r²SCAN+rVV10 run on polar o-Hf0.5Zr0.5O2 with 12.5% of the cations replaced by Sc and 3.12% of the O sites left vacant as compensation, (001) film, ε_xx = ε_yy = +2%, single SQS cell (Hf14Zr14Sc4O62) finished: effective coordination number of Sc = 6.0, mean bond length around Sc = 2.145 angstrom, effective coordination number of Hf = 6.5, mean bond length around Hf = 2.138 angstrom, effective coordination number of Zr = 6.3, mean bond length around Zr = 2.145 angstrom
r²SCAN+rVV10 run on Sc-substituted m-phase Hf0.5Zr0.5O2 (P21/c) with a Sc cation fraction of 6.25% and a compensating O-vacancy fraction of 1.56%, coherent with the (111) plane of the polar phase at +2% biaxial strain, in its own most stable orientation, one SQS supercell (Hf15Zr15Sc2O63) finished: effective coordination number of Sc = 6.1, mean bond length around Sc = 2.126 angstrom, effective coordination number of Hf = 6.7, mean bond length around Hf = 2.123 angstrom, effective coordination number of Zr = 6.6, mean bond length around Zr = 2.134 angstrom
r²SCAN+rVV10 run on tetragonal (P42/nmc) Hf0.5Zr0.5O2 with Y on 6.25% of the cation sites, Sc on 6.25% of the cation sites and compensating vacancies on 3.12% of the O sites, stress-free, one quasi-random Hf14Zr14Y2Sc2O62 cell finished: effective coordination number of Sc = 6.5, mean bond length around Sc = 2.145 angstrom, effective coordination number of O = 3.5, mean bond length around O = 2.156 angstrom
r²SCAN+rVV10 run on vacancy-compensated Sc-doped ZrO2 in the antipolar Pbca structure, 6.25% Sc on cation sites, 1.56% V_O on O sites, coherent with the (001) plane of the polar phase at -3% biaxial strain, in its own most stable orientation, one SQS supercell (Zr30Sc2O63) finished: effective coordination number of Sc = 6.3, mean bond length around Sc = 2.136 angstrom, effective coordination number of Zr = 6.7, mean bond length around Zr = 2.138 angstrom, effective coordination number of O = 3.4, mean bond length around O = 2.136 angstrom
r²SCAN+rVV10 run on Sc-substituted m-phase HfO2 (P21/c) with a Sc cation fraction of 6.25% and a compensating O-vacancy fraction of 1.56%, coherent with the (001) plane of the polar phase at 0% biaxial strain, in its own most stable orientation, one SQS supercell (Hf30Sc2O63) finished: effective coordination number of Sc = 6.1, mean bond length around Sc = 2.124 angstrom, effective coordination number of Hf = 6.7, mean bond length around Hf = 2.121 angstrom, effective coordination number of O = 3.4, mean bond length around O = 2.122 angstrom
r²SCAN+rVV10 run on (Al,Sc):Hf0.5Zr0.5O2, tetragonal P42/nmc, 3.12% Al plus 3.12% Sc cation-site substitution with compensating vacancies on 1.56% of O sites, zero external stress, random alloy modelled by one Hf15Zr15AlScO63 SQS (remark: the tetragonal cell is distorted, and is tetragonal only on average) finished: effective coordination number of Sc = 6.6, mean bond length around Sc = 2.161 angstrom, effective coordination number of O = 3.3, mean bond length around O = 2.126 angstrom
r²SCAN+rVV10 run on P21/c ZrO2 with 6.25% of the cations replaced by Sc and 6.25% by Nb, zero external stress, random alloy modelled by one Zr28Sc2Nb2O64 SQS finished: effective coordination number of Sc = 6.5, mean bond length around Sc = 2.150 angstrom, effective coordination number of Zr = 6.7, mean bond length around Zr = 2.140 angstrom, effective coordination number of Nb = 6.5, mean bond length around Nb = 2.045 angstrom